* hexagonal antiperovskite Ba3SbN: HSE06 calculated E_g (direct) 1.43 eV